1. Cu3Au-type Ir₃Sc: r2SCAN meta-GGA bulk modulus 265 GPa
2. GaCu₃Te₄ in Pmn2₁, orthorhombic: r2SCAN+rVV10 electric field gradient V_zz at Ga -0.39 ×10²¹ V/m², Ga-site field-gradient asymmetry parameter 0.00, Ga quadrupolar coupling magnitude 1.61 MHz, highest Ga NQR frequency 0.807 MHz
3. CoMg₃La in P2₁/m, monoclinic: r2SCAN meta-GGA average volume of lanthanum atoms by Bader partitioning 25.6 Å³, average volume of magnesium atoms by Bader partitioning 16.6 Å³, average volume of cobalt atoms by Bader partitioning 37.0 Å³
4. Ir₅WSc₂B₂ in P4/mbm, tetragonal: r2SCAN meta-GGA unscreened Drude plasma frequency ħω_p 4.81 eV, lowest of the three principal unscreened plasma energies 2.16 eV, energy of the lowest-lying plasmon 21.86 eV, solar absorptance of an opaque sample 43 %, visible light transmittance of a 10 nm film 16 %, width of the photon-energy range with hyperbolic dispersion 0.67 eV
5. C12H16Cl4N2O6Pt in P-1: r2SCAN+rVV10 shifted to the HSE06 gap computed absorption onset energy minus bandgap 0.14 eV, photon energy at which the direct absorption coefficient reaches 10 μm⁻¹ 3.02 eV, α_dir(589 nm) 0.00 per μm, η_max of an ideal 0.5 μm thick solar cell (direct transitions only) 7.1 %
6. Cs3TlAu6S5 in P31m: r2SCAN+rVV10 electron density-of-states effective mass 1.4 m_e, effective density of states in the conduction band at room temperature 4.1e+19 cm⁻³, energy distance from the lowest conduction band to the next 0.35 eV, effective hole mass 11 m_e, hole DOS mass m_dh 11 m_e, effective density of states for holes at room temperature 9.3e+20 cm⁻³
7. Cr₂Th₂C₃ in C2/m, monoclinic: r2SCAN meta-GGA resistivity–mean free path product along the worst axis 51.8 ×10⁻¹⁶ Ω m²
8. ZnPtSb in F-43m, cubic: r2SCAN meta-GGA spectral position of the reflectivity minimum 560 nm, minimum reflectance of the dip 40 %
9. PdSbAs₂ in C2/m, monoclinic: r2SCAN meta-GGA plasma frequency 6.14 eV, √⟨v_F²⟩ 9.44 ×10⁵ m/s, ρ_0 × λ 13.0 ×10⁻¹⁶ Ω m², smallest principal plasma frequency 5.22 eV, maximum Drude plasma frequency 6.69 eV, resistivity–mean free path product along the best axis 11.3 ×10⁻¹⁶ Ω m²
10. Ga₂In₆PtO₈ in Fm-3m, cubic: r2SCAN meta-GGA electric field gradient V_zz at O 5.67 ×10²¹ V/m², O-site field-gradient asymmetry parameter 0.00, O quadrupolar coupling magnitude 3.51 MHz, highest O NQR frequency 1.05 MHz
11. TiNi₂Na₂S₄ in C2/m, monoclinic: r2SCAN meta-GGA Ni quadrupolar coupling magnitude 13.1 MHz, highest Ni NQR frequency 7.03 MHz, electric field gradient V_zz at Ti -2.63 ×10²¹ V/m², Ti-site field-gradient asymmetry parameter 0.48, Ti quadrupolar coupling magnitude 15.7 MHz, highest Ti NQR frequency 3.28 MHz
12. Tl2Zr(PO4)2 in P-3: r2SCAN meta-GGA average volume of thallium atoms by Bader partitioning 31.4 Å³, average volume of zirconium atoms by Bader partitioning 10.0 Å³, average volume of phosphorus atoms by Bader partitioning 2.7 Å³, average volume of oxygen atoms by Bader partitioning 16.4 Å³